Computed values

We ran GFN1-xTB (tight binding) on Ge₂Si (I-4m2, No. 119) (+1% biaxial strain in the (001) plane) and found that its lowest ω_opt(Γ) (< 0 if imaginary) is 70.72 cm-1.

When a sheet of LiGaCl4 is calculated with DFT (PBE), the lowest ω_opt(Γ) (< 0 if imaginary) is 74.22 cm-1.

When anti-Ruddlesden-Popper Sr₄Sb₂O (I4/mmm, No. 139) is calculated with DFT (PBEsol), the lowest ω_opt(Γ) (< 0 if imaginary) is -39.22 cm-1.

We ran MACE-MPA-0 (machine-learned potential) on CoNiCuAl (P4mm) and found that its lowest ω_opt(Γ) (< 0 if imaginary) is 164.9 cm-1.

We ran DFT (r2SCAN) on PbMgSeTe (R3m, No. 160) (on the lattice of PbCdSeTe) and found that its lowest ω_opt(Γ) (< 0 if imaginary) is 49.66 cm-1.

When InGaAlP₃ (P3m1, No. 156) (-1.5% uniaxial strain along [1-100]) is calculated with DFT (PBE), the lowest ω_opt(Γ) (< 0 if imaginary) is 59.25 cm-1.

We ran PBE+D3(BJ) on KPb₂PCl₂ (P-6m2, No. 187) (at 2 GPa) and found that its lowest ω_opt(Γ) (< 0 if imaginary) is 49.62 cm-1.

When InGa₆Sb₇ (R3m, No. 160) is calculated with PET-OMAD-S (machine-learned potential), the lowest ω_opt(Γ) (< 0 if imaginary) is 23.02 cm-1.

When ordered InSb₀.₂₅As₀.₇₅ (P-43m, No. 215) (+2% biaxial strain in the (001) plane) is calculated with MACE-MPA-0 (machine-learned potential), the lowest ω_opt(Γ) (< 0 if imaginary) is 49.16 cm-1.

When VZn₂Al (P4/mmm, No. 123) is calculated with PET-MAD-S 1.6 (machine-learned potential), the lowest ω_opt(Γ) (< 0 if imaginary) is 166.6 cm-1.

We ran DFT (PBE) on FeRhPdNi (Pmmm, No. 47) and found that its lowest ω_opt(Γ) (< 0 if imaginary) is 127.1 cm-1.

We ran DFT (LDA) on CdZnSSe (P3m1, No. 156) (+3.6% uniaxial strain along [0001]) and found that its lowest ω_opt(Γ) (< 0 if imaginary) is 48.76 cm-1.

When Zn2HgSTe2 (P3m1) is calculated with Stillinger-Weber (force field), the lowest ω_opt(Γ) (< 0 if imaginary) is 43.14 cm-1.

We ran DFT (LDA) on Pb2SnS2Te (Immm) and found that its lowest ω_opt(Γ) (< 0 if imaginary) is -49.70 cm-1.

We ran MACE-MPA-0 (machine-learned potential) on BaSc₂TiO₆ (R32, No. 155) and found that its lowest ω_opt(Γ) (< 0 if imaginary) is -315.4 cm-1.

We ran DFT (PBE) on BaPbTi₂O₆ (Pmm2, No. 25) (on the lattice of SrPbTi2O6) and found that its lowest ω_opt(Γ) (< 0 if imaginary) is 69.20 cm-1, its mean electronic dielectric constant ε_∞ is 5.704 and its n_avg (long-wavelength limit, mean over directions) is 2.388.